| Compound | Case | Theory | Remark | Thermodynamic transition level ε(0/-1) relative to the Ge valence band maximum [eV] |
|---|---|---|---|---|
| B_Ge at a Ge dangling-bond site backed by three Ge atoms near the Ge(001)/GeO2 interface | 0.8 Å into the Ge from interface 1 | HSE06 | one site in one model; this method missed its lab check | 0.34 |